Simulation summary

formula; space group; functional; shear modulus μ [GPa]; Young modulus [GPa]
MgTa2N4; Fd-3m; DFT-r2SCAN; 118; 300